Calculated properties

1. La<sub>2</sub>Co<sub>3</sub>Si<sub>5</sub> (Ibam, #72): DFT (r2SCAN) density of electronic states at ε<sub>F</sub> 0.52 per eV per atom
2. Fr<sub>4</sub>HfS<sub>4</sub> (I-42m, #121): r2SCAN+rVV10 formation enthalpy -1.54 eV atom⁻¹
3. Y<sub>4</sub>Ni<sub>3</sub>Au (Pmm2, #25): DFT (r2SCAN) density of electronic states at ε<sub>F</sub> 0.68 per eV per atom
4. C4H9N9O5 (P-1): r2SCAN+rVV10 valence-band separation E<sub>v1</sub> − E<sub>v2</sub> 0.03 eV